DFT results

* Li7NbO6 in R3: a fit to the RPA's screening (on r²SCAN's bands) inverse range of the dielectric screening 1.36 Å⁻¹
* Cd2Si2AsP3 in No. 5: r2SCAN meta-GGA E_b (hydrogenic donor) 32.7 meV, effective donor Bohr radius a_D 17.5 angstrom, ε_static (point-charge screening) 12.5
* chalcopyrite lithium indium diselenide: r²SCAN+rVV10 density ρ 4.48 g/cm³, decomposition energy (negative if stable) -57 meV/atom, energy of cohesion 3.44 eV/atom; vs measured: LiInSe2 (orthorhombic, Pna21): density = 4.47 g/cm³
* Ti3Nb2B6 in No. 65: DFT (PBEsol) density ρ 5.87 g/cm³, decomposition energy (negative if stable) 1 meV/atom, electronic density of states at the Fermi level N(E_F) 0.32 per eV per atom
* BaCeI6 in P-31c: HSE06 hybrid DFT calculated band-gap energy 1.8 eV
* V2Cr2C3 in No. 63, (130) slab, no spin: r2SCAN meta-GGA surface formation energy 2.0 J m-2
* ZrSnO4 in No. 65: r2SCAN meta-GGA electronic part of the relative permittivity at the r²SCAN level 4.32
* eta-phase (Nb3Ni2Si), (111) slab: r2SCAN meta-GGA adsorption energy of the undissociated H2O molecule with the r²SCAN meta-GGA -1.08 eV